With r²SCAN, we obtain for InMg4La5 in P4/mmm, No. 123 a resistivity times mean free path along worst axis of 55.2 ×10⁻¹⁶ Ω m² and a spin polarisation of current of 1 %.